Computed values

Crystal; Space group; System; Method; Remark; Result
Hf₂ZrS₂Se₄; P3m1, no. 156; -; PET-OMat-S+D3(BJ) (machine-learned potential); -; formation energy -1.46 eV/atom
Co4AgPd3; R-3m; -; WC; -; magnetic moment 0.99 μB/atom
YScN₂; C2/m, no. 12; (0 1 0) slab, 6.6 Å film; PET-MAD-S 1.6 (machine-learned potential); -; surface energy 2.26 J/m2
InVC₂; R3m, no. 160; (11-20) slab, 6.8 Å film; LDA; -; electron affinity 4.20 eV
Ag₄SO; P-43m, no. 215; -; SevenNet-l3i5+D3(BJ) (machine-learned potential); -; volume 21.7 Å³/atom
Sc2B2S5O; C2; -; GGA-PBE; -; "density 2.714 g/cm³; mean distance to the nearest neighbour 1.809 Å; lattice constant a 9.989 Å; lattice constant b 5.723 Å; lattice constant c 7.269 Å; β of the conventional cell 122.1 °"
PtNiGe; Pmmn, no. 59; (1 0 0) slab, 7.0 Å film; MACE-MPA-0 (machine-learned potential); -; surface energy 1.11 J/m2
MgCd₂ZnS₄; P3m1, no. 156; (11-20) slab, 4.0 Å film; HSE06@PBE; -; electron affinity 3.25 eV
Zn₃CS; R32, no. 155; neutral S vacancy, 30-atom cell, from the pure elements; GGA-PBE; -; formation energy 2.91 eV
TaNbC2; P3m1; neutral Ta vacancy, 36-atom cell, from the pure elements; GGA-PBE; doubtful: it includes the strain energy of another functional's geometry; formation energy 4.04 eV
GaS; R-3m, no. 166; nanosheet, 1 layer; r2SCAN+D3(BJ); -; cleavage energy 0.26 J/m2
gamma-TiAl; P4/mmm, no. 123; (1 1 0) slab, 8.0 Å film; LDA (VWN); -; density of states within about 0.2 eV of the Fermi level 1.116 states/eV per atom